First-principles data

## m-ZrO$_2$, H$_{i}$-Nb$_{Zr}$ pair, charge -1, spin 1/2, about C1 symmetry, nucleus: Zr with 7 O at 2.07 to 2.27 Å, 3.53 Å from the atom with the most spin
HSE06 results
remark: hardly checked against measurements for such a metal; the isotropic part is numerically unsure by about 3 MHz; the isotropic part lacks core polarization
principal ⁹¹Zr hyperfine value (smallest in size): -4.17 MHz
principal ⁹¹Zr hyperfine value (middle in size): -4.75 MHz
principal ⁹¹Zr hyperfine value (largest in size): -4.97 MHz

## ordered Hf$_{0.5}$Zr$_{0.5}$O$_2$ (Pc), O$_{i}$-Ta$_{Hf}$ pair, polar orthorhombic phase, Hf and Zr in alternate (001) planes, charge -2, spin 1/2, about C1 symmetry, nucleus: Zr with 7 O at 2.03 to 2.30 Å, 3.42 Å from the atom with the most spin
HSE06 results
remark: hardly checked against measurements for such a metal; the isotropic part is numerically unsure by about 3 MHz; the isotropic part lacks core polarization
principal ⁹¹Zr hyperfine value (smallest in size): -2.60 MHz
principal ⁹¹Zr hyperfine value (middle in size): -3.67 MHz
principal ⁹¹Zr hyperfine value (largest in size): -4.05 MHz